Simulation summary

We ran a learned potential, on a structure that the potential relaxed and DFT didn't on Ba4Ti2Nb4O13 (I4/mmm) and found that its equilibrium volume V0 from ML force field relaxation only (no DFT relaxation) is 13.62 Å³/atom, its ΔEf with both energy and relaxation from an ML potential instead of DFT is -3.037 eV per atom and its machine-learned force field energy above the hull of competing phases (MLFF-optimised geometry, not optimised by DFT) is 45 meV atom⁻¹.
When orthorhombic InBaI3 (Pnma, orthorhombic) is calculated with HSE06, the computed smallest direct band-gap energy Eg,dir is 2.79 eV.
We ran r2SCAN on monoclinic Al2CS (Pm, monoclinic) and found that its shear modulus is 73 GPa and its E is 183 GPa.
When AlTi3O6 (R-3) is calculated with r2SCAN, the bulk modulus is 195 GPa.
When TiMo2Sb (P4/nmm) is calculated with r2SCAN, the theoretical density is 7.99 g/cm^3, the decomposition energy (negative if stable) is 129 meV atom⁻¹, the energy of cohesion is 4.78 eV per atom and the electronic density of states at the Fermi level N(EF) is 0.56 per eV per atom.
When OsAs2Se (P21/c) is calculated with r2SCAN, the heat of formation is -0.3 eV per atom.
We ran r2SCAN on LiTi2Ta6Nb10C15S6 (P-31m) and found that its net spin moment is 0.0 μ_B/atom.
When orthorhombic Sn2Sc2Mg2O9 (Pbcn, orthorhombic) is calculated with HSE06, the net spin moment is 0.0 μ_B/atom.